Computed values

monoclinic HfO2 (P21/c), Cd on Hf's site, charge -1, spin 1/2, about C1 symmetry, nucleus: O with 3 Hf at 2.07 to 2.15 Å, 2.39 Å from the atom with the most spin by hybrid DFT (HSE06) (remark: this charge is never the stable one) -> p-projected spin magnetization within the atom's PAW sphere 0.161 electrons
h-BN (P63/mmc), boron vacancy complexed with silicon replacing boron (VB–SiB), at the measured lattice, charge -3, spin 1/2, about C1 symmetry, nucleus: N with 2 B at 1.44 to 1.57 Å and 1 Si at 1.69 Å, part of the defect, 1.69 Å from the atom with the most spin by hybrid DFT (HSE06) -> p-projected spin magnetization within the atom's PAW sphere 0.051 electrons
beta-Ga2O3, fluorine replacing oxygen complexed with beryllium replacing gallium (FO–BeGa), charge +1, spin 1/2, on the Ga site with 4 O at a mean 1.84 Å and the O site with 3 Ga at a mean 1.91 Å, about C1 symmetry, nucleus: Be with 3 O at 1.59 to 1.74 Å and 1 F at 1.71 Å, part of the defect, 1.74 Å from the atom with the most spin by hybrid DFT (HSE06) -> p-projected spin magnetization within the atom's PAW sphere -0.006 electrons
monoclinic ZrO2 (P21/c), Co on Zr's site, charge 0, spin 5/2, about C1 symmetry, nucleus: O with 1 Co at 2.06 Å and 3 Zr at 2.13 to 2.24 Å, 2.06 Å from the atom with the most spin by hybrid DFT (HSE06) -> p-projected spin magnetization within the atom's PAW sphere 0.070 electrons
α-Al2O3 (R-3c), Mg on Al's site next to Zn on Al's site, charge 0, spin 1, about C1 symmetry, nucleus: O with 3 Al at 1.85 to 1.98 Å and 1 Zn at 1.93 Å, 2.89 Å from the atom with the most spin by hybrid DFT (HSE06) -> p-projected spin magnetization within the atom's PAW sphere 0.146 electrons
ordered Hf0.5Zr0.5O2 (Pc), tantalum replacing hafnium complexed with aluminum replacing zirconium (TaHf–AlZr), polar orthorhombic phase, Hf and Zr in alternate (001) planes, charge +1, spin 1/2, about C1 symmetry, nucleus: O with 1 Ta at 2.04 Å and 2 Zr at 2.04 to 2.33 Å, 2.67 Å from the atom with the most spin by hybrid DFT (HSE06) (remark: a lower, rearranged state exists) -> p-projected spin magnetization within the atom's PAW sphere 0.044 electrons
wurtzite AlN (P63mc), Au on Al's site, charge +1, spin 3/2, about C3v symmetry, nucleus: N with 4 Al at 1.89 to 1.93 Å, 3.07 Å from the atom with the most spin by hybrid DFT (HSE06) -> p-projected spin magnetization within the atom's PAW sphere 0.024 electrons
cubic Y2O3 (Ia-3), zirconium replacing yttrium complexed with aluminum replacing yttrium (ZrY–AlY), charge 0, spin 1/2, on the Y site with 6 O at a mean 2.28 Å and the Y site with 6 O at a mean 2.28 Å, about C1 symmetry, nucleus: O with 1 Al at 1.83 Å and 3 Y at 2.40 to 2.46 Å, 2.42 Å from the atom with the most spin by hybrid DFT (HSE06) -> p-projected spin magnetization within the atom's PAW sphere 0.006 electrons
zircon-type HfSiO4, hydrogen in an interstitial position complexed with a silicon-on-hafnium antisite defect (H_i–Si_Hf), charge +2, spin 1/2, about C1 symmetry, nucleus: O with 1 Si at 1.61 Å and 2 Hf at 2.11 to 2.26 Å, 2.61 Å from the atom with the most spin by hybrid DFT (HSE06) -> p-projected spin magnetization within the atom's PAW sphere 0.038 electrons